TaSnSe4 [C2/m] by r2SCAN meta-GGA (remark: doubtful: it includes the strain energy of another functional's geometry) → ΔE_f -0.64 eV atom⁻¹
Hf3Ru2Ir [P4/mmm, No. 123] by r2SCAN meta-GGA → ΔE_f -0.89 eV atom⁻¹